NbSnS4, two-dimensional structure; DFT-r2SCAN; near-Fermi-level density of states (DOS, window half-width ≈ 0.2 eV) 0.433 states/eV per atom
rutile CrO2 in P42/mnm; vdW-DF-C09; near-Fermi-level density of states (DOS, window half-width ≈ 0.2 eV) 0.249 states/eV per atom; spin polarisation in the vicinity of the Fermi level 100 %; largest local spin magnetic moment μ_spin 2.006 Bohr magnetons
IrAuCd4Al2 in R3m, #160; DFT-PBE; near-Fermi-level density of states (DOS, window half-width ≈ 0.2 eV) 0.360 states/eV per atom
MoBC in P-6m2, #187; DFT (LDA); near-Fermi-level density of states (DOS, window half-width ≈ 0.2 eV) 0.461 states/eV per atom; average Fermi velocity 5.870 10⁵ m/s
WMo5 in P4/mmm, #123, -2.4% strain along [001], no Poisson relaxation; DFT (LDA); near-Fermi-level density of states (DOS, window half-width ≈ 0.2 eV) 0.572 states/eV per atom; E_strain 15.37 meV per atom; axial stress under uniaxial loading (tensile positive) -13.76 GPa
InAuSb2 in P3m1, #156; r2SCAN+rVV10; near-Fermi-level density of states (DOS, window half-width ≈ 0.2 eV) 0.509 states/eV per atom; average Fermi velocity 6.723 10⁵ m/s
Lu2AsBi in R-3m; DFT-PBEsol; near-Fermi-level density of states (DOS, window half-width ≈ 0.2 eV) 0.193 states/eV per atom; average Fermi velocity 7.024 10⁵ m/s
Tl2SbBi in P-4m2, on the lattice of In2SbBi; DFT (LDA); near-Fermi-level density of states (DOS, window half-width ≈ 0.2 eV) 0.159 states/eV per atom; average Fermi velocity 6.165 10⁵ m/s